| compound | symmetry | system | functional | remark | result |
|---|---|---|---|---|---|
| Ru2GaP | P21, monoclinic | (001) slab, d_slab = 9.7 Å | DFT (PBE) | - | work function φ 4.57 eV |
| ordered Na0.5Li0.5TaO3 | R3, rhombohedral | Sn-on-Ta substitution (site 2 of 2), substituted fraction x = 1/8 | DFT (PBEsol) | doubtful | M_tot per cell 0.997 μ_B; maximum spin magnetic moment on a single atom 0.094 μ_B |